Calculated properties

bare W(110), ordered monolayer of the phosphonic acid C11H25O3P (R-PO(OH)2 → RPO3H* + ½ H2, R = undecyl)
functional: optB88-vdW on rev-vdW-DF2 geometries
remark: this kind of calculation missed its lab check
most stable coverage by energy per molecule (among 3.54, 4.04 and 4.72): 4.72 molecules/nm²